First-principles data

Mn4H3 (P-42m) by DFT (r2SCAN) -> magnetic moment 0.00 μB/atom
Sr2C2O6 (Cmmm) by DFT (r2SCAN) -> magnetic moment 0.00 μB/atom